Simulation summary

When intermetallic TiTaNb2 (Fm-3m) (with the lattice vectors of TiTaMo2) is calculated with DFT-PBEsol, the density of states within about 0.2 eV of the Fermi level is 1.629 states/eV per atom and the mean Fermi velocity is 4.564 10⁵ m/s.